Simulation summary

TiSi (space group Pnma, No. 62), Sn interstitial by optB86b-vdW on r²SCAN geometries (remark: not checked against measurements; it pushes an atom of Si off its site) → dissolution energy of Sn, referenced to bulk Sn 5.57 eV
added Be atom in a-Ni₅₀Zr₅₀, starting positions at the largest voids, after relaxation, mean over sites by RPBE on r²SCAN geometries (remark: not checked against measurements; a learned potential made the glass) → E_sol (ref. bulk Be) -0.11 eV
Ru2Al3 (space group I4/mmm), S trapped at a vacancy of Ru, S next to 4 Ru and 5 Al, one Al atom moved from its own site to a site of Ru, including the vacancy's formation, S taken from S2 gas, removed Ru referred to the pure element by r²SCAN+rVV10 on rescaled r²SCAN geometries (remark: not checked against measurements) → solution energy without ZPE correction 0.82 eV, impurity solution energy after r2SCAN zero-point correction 0.85 eV
TaN (space group P6̄m2, No. 187), Ga substitutional on N by PBEsol on r²SCAN geometries (remark: not checked against measurements; may not be converged with the cell's size) → Ga impurity formation energy, referenced to bulk Ga and N₂ 8.43 eV
Y₂Si₂O₇ (amorphous), one H2O molecule, lowest-energy interstitial site of one cell, centre 2.35 Å from the nearest pristine host atom, shortest contact with the host H···O 1.63 Å by PBE0-D3(BJ) on r²SCAN+rVV10 geometries (remark: not checked against measurements; a learned potential made the glass; for the intact gas, which may also react with the glass) → incorporation energy E_inc (free-gas reference, negative means bound) -0.86 eV
W2N (space group I41/amd), Fe on N's site by RPBE on r²SCAN geometries (remark: not checked against measurements; the host's order may not be its lowest) → Fe impurity formation energy, referenced to bulk Fe and N₂ 3.73 eV
NbC (space group Fm3̄m, No. 225), Rh substitutional on Nb, chemical potentials bounded by the elemental phases or spontaneous vacancy formation, competing compounds not considered by optB86b-vdW on r²SCAN geometries (remark: not checked against measurements) → heat of solution of bulk rhodium at the Nb-rich limit 2.45 eV, heat of solution of bulk rhodium at the C-rich limit 2.32 eV
V₂AlC (space group P6₃/mmc, No. 194), Ti interstitial by RPBE on r²SCAN geometries (remark: not checked against measurements; it pushes an atom of V off its site) → dissolution energy of Ti, referenced to bulk Ti 3.49 eV
NiSi₂ (space group Fm3̄m, No. 225), Pt interstitial by r²SCAN (remark: not checked against measurements; it pushes an atom of Ni off its site) → dissolution energy of Pt, referenced to bulk Pt 1.07 eV
W₂C (space group P3̄1m, No. 162), O at a vacancy trap on the W sublattice, O neighboring 3 W and 1 C, vacancy creation included, reference states: O₂(g) for added O, elemental tungsten for removed W by PBEsol on rescaled r²SCAN geometries (remark: not checked against measurements) → solution energy without ZPE correction 0.10 eV, impurity solution energy after r2SCAN zero-point correction 0.14 eV
added Li atom in a-Ti₃₈B₂₅N₃₇, starting positions at the largest voids, after relaxation, mean over sites by RPBE on r²SCAN geometries (remark: not checked against measurements; a learned potential made the glass) → E_sol (ref. bulk Li) -0.69 eV
added Bi atom in a-W₄N, starting positions at the largest voids, after relaxation, mean over sites by PBEsol on r²SCAN geometries (remark: not checked against measurements; a learned potential made the glass; the glass settled further at some sites) → E_sol (ref. bulk Bi) 3.01 eV